First-principles data

According to r2SCAN+rVV10, rhombohedral KPrS₂(101̄1) on a tetragonal CuInS₂(110) substrate has a work of separation per unit area of 0.549 J m⁻², a minimum distance across the interface d_min of 2.34 Å and an interface dipole of -1.40 eV.
At the r2SCAN+rVV10 level, P21/c LaVO4(010) on Fm-3m LuN(100) shows a work of separation per unit area of 1.28 J m⁻², a minimum distance across the interface d_min of 1.92 Å and an interface dipole of 1.08 eV.
According to r2SCAN with HSE06 band edges, the Os/BeTe(110) metal-semiconductor junction (remark: this method failed a lab check: a barrier's change between two contacts on one III–V crystal; this method failed a lab check: a barrier's change between two nitrides or other such compounds on Si or Ge) has an n-type SBH of 1.46 eV and a p-type SBH of 0.949 eV.
At the r2SCAN+rVV10 level, the tantalum niobium vanadium telluride TaNb₂VTe₈ [R3m] shows a mass per unit volume of 7.33 g/cc, a ΔE vs. competing phases of 45 meV/atom, an atomisation energy per atom of 4.38 eV/atom and a total density of states (TDOS) at EF of 0.39 per eV per atom.